Simulation summary

Within HISS, ScIn4N5 in Cm is found to have a calculated electronic band gap of 2.1 eV.
Within HSE06 hybrid DFT, the O_{i} (q = 0) defect in Ti7CuAl6 in P2/m (28-atom supercell, referenced to the pure elements) (remark: doubtful: it includes the strain energy of another functional's geometry) is found to have an energy of formation of -3.5 eV.